First-principles data

Compound & Symmetry & Functional & Elongation of the equilibrium shape & Flatness of the equilibrium shape & Share of the equilibrium shape on its main form of face [%] & Mean surface energy of the equilibrium shape [J/m²] & Formation energy of a 5 nm particle [eV per atom] & Sphericity of the equilibrium shape \\
\hline
tetragonal MoZrN & No. 129 & DFT (r2SCAN) & 1 & 1.401 & 54 & 1.86 & -1.043 & 0.81 \\